When the acid dissociation [Hf(H3SiO4)(OH)3(H2O)2] ⇌ [Hf(H3SiO4)(OH)4(H2O)]⁻ + H⁺ in water (ligand, in any protonation state: silicate) is calculated with ωB97M-V/SMD//B3LYP-D4 with 12 explicit outer waters plus a DLPNO-CCSD(T) correction found without them (remark: the same calculation in ωB97M-V/SMD missed its lab check; the method's mean absolute error on like measurements is 1.9 log units), the pKa at 25 °C is 5.8.
We ran ωB97M-V/SMD//B3LYP-D4 with no outer waters and a literature proton hydration energy on the acid dissociation [Mn(NH2OH)(H2O)5]²⁺ ⇌ [Mn(NH2OH)(OH)(H2O)4]⁺ + H⁺ in water (ligand, in any protonation state: hydroxylamine) (remark: this method missed its lab check; the method's mean absolute error on like measurements is 4.1 log units) and found that its pKa at 25 °C is 5.8 and its standard Gibbs energy of reaction at 25 °C is 33.3 kJ/mol.
When the acid dissociation [Ru(HO2)(H2O)5]²⁺ ⇌ [Ru(HO2)(OH)(H2O)4]⁺ + H⁺ in water (ligand, in any protonation state: peroxide) is calculated with ωB97M-V/SMD//B3LYP-D4 with 12 explicit outer waters (remark: this method missed its lab check; the method's mean absolute error on like measurements is 1.6 log units), the pKa at 25 °C is 4.8 and the standard Gibbs energy of reaction at 25 °C is 27.3 kJ/mol.
When the aqueous equilibrium [Sn(H2PO4)(H2O)4]⁺ ⇌ [Sn(HPO4)(H2O)3] + H2O + H⁺ (ligand, in any protonation state: phosphate) is calculated with ωB97M-V/SMD//B3LYP-D4 with no outer waters and a literature proton hydration energy (remark: this method missed its lab check; the method's mean absolute error on like measurements is 4.1 log units), the pKa at 25 °C is -1.7 and the standard Gibbs energy of reaction at 25 °C is -9.8 kJ/mol.
We ran ωB97M-V/C-PCM//B3LYP-D4 with no outer waters and a literature proton hydration energy on the protolytic equilibrium [Al(OH)3(H2O)2] ⇌ H⁺ + [Al(OH)4]⁻ + H2O in aqueous medium (remark: the same calculation in ωB97M-V/SMD missed its lab check) and found that its pKa at 25 °C is 1.0.
We ran r²SCAN-D4/SMD//B3LYP-D4 with 12 explicit outer waters on the aqueous equilibrium [Ti(C4H4O6)(OH)2(H2O)2] ⇌ [Ti(C4H3O6)(OH)2(H2O)]⁻ + H2O + H⁺ (ligand, in any protonation state: L-tartrate) (remark: the same calculation in ωB97M-V/SMD missed its lab check; the method's mean absolute error on like measurements is 2.6 log units) and found that its pKa at 25 °C is -0.7.
We ran DLPNO-CCSD(T)/CBS//B3LYP-D4 plus ωB97M-V/SMD solvation with no outer waters and a literature proton hydration energy on the dissociation of [Au(OH)2(H2O)2]⁺ into [Au(OH)3(H2O)] and H⁺ in aqueous solution (remark: the same calculation in ωB97M-V/SMD missed its lab check; the method's mean absolute error on like measurements is 4.4 log units) and found that its pKa at 25 °C is -1.6.
We ran ωB97M-V/C-PCM//B3LYP-D4 with no outer waters and a literature proton hydration energy on the aqueous equilibrium [VOF2(H2O)3]⁺ ⇌ [VOF2(OH)(H2O)2] + H⁺ (remark: the same calculation in ωB97M-V/SMD missed its lab check) and found that its pKa at 25 °C is -16.6.
We ran LC-ωPBE-D3(BJ)/SMD//B3LYP-D4 with no outer waters and a literature proton hydration energy on the reaction [CeF(H2O)7]³⁺ ⇌ [CeF(OH)(H2O)6]²⁺ + H⁺ in aqueous solution (remark: the same calculation in ωB97M-V/SMD missed its lab check; the method's mean absolute error on like measurements is 4.1 log units) and found that its pKa at 25 °C is -5.2.
We ran ωB97M-V/SMD//B3LYP-D4 with 12 explicit outer waters plus a DLPNO-CCSD(T) correction found without them on the acid dissociation equilibrium C2H5NO2 ⇌ H⁺ + C2H4NO2⁻ in aqueous solution (ligand, in any protonation state: glycinate) (remark: the method's mean absolute error on like measurements is 1.0 log units) and found that its pKa at 25 °C is 9.3.
When the aqueous equilibrium [TeO(OH)2(H2O)] ⇌ [TeO2(OH)]⁻ + H2O + H⁺ is calculated with PBE0-D3(BJ)/SMD//B3LYP-D4 with no outer waters and a literature proton hydration energy (remark: the same calculation in ωB97M-V/SMD missed its lab check; the method's mean absolute error on like measurements is 4.1 log units), the pKa at 25 °C is 9.0.
We ran ωB97M-V/SMD//B3LYP-D4 with 12 explicit outer waters plus a DLPNO-CCSD(T) correction found without them on the aqueous equilibrium C4H16N3³⁺ ⇌ C4H15N3²⁺ + H⁺ (ligand, in any protonation state: diethylenetriamine) (remark: the method's mean absolute error on like measurements is 1.0 log units) and found that its pKa at 25 °C is 6.4.
When the aqueous equilibrium [Ga(C6H5O7)(H2O)3] ⇌ [Ga(C6H5O7)(OH)(H2O)2]⁻ + H⁺ (ligand, in any protonation state: citrate) is calculated with PBE0-D3(BJ)/SMD//B3LYP-D4 with 12 explicit outer waters (remark: the same calculation in ωB97M-V/SMD missed its lab check; the method's mean absolute error on like measurements is 2.2 log units), the pKa at 25 °C is 2.4.
When the aqueous equilibrium [Ti(H2O)6]³⁺ ⇌ [Ti(OH)(H2O)5]²⁺ + H⁺ is calculated with ωB97M-V/C-PCM//B3LYP-D4 with no outer waters and a literature proton hydration energy (remark: the same calculation in ωB97M-V/SMD missed its lab check), the pKa at 25 °C is -13.9.
We ran r²SCAN-D4/SMD//B3LYP-D4 with no outer waters and a literature proton hydration energy on the aqueous equilibrium [FeF3(H2O)2]⁻ ⇌ [FeF3(OH)]²⁻ + H2O + H⁺ (remark: the same calculation in ωB97M-V/SMD missed its lab check; the method's mean absolute error on like measurements is 4.0 log units) and found that its pKa at 25 °C is 13.0.
We ran r²SCAN-D4/SMD//B3LYP-D4 with 12 explicit outer waters on the acid dissociation [SnCl3(OH)(H2O)2] ⇌ [SnCl3(OH)2(H2O)]⁻ + H⁺ in water (remark: the same calculation in ωB97M-V/SMD missed its lab check; the method's mean absolute error on like measurements is 2.6 log units) and found that its pKa at 25 °C is 4.0.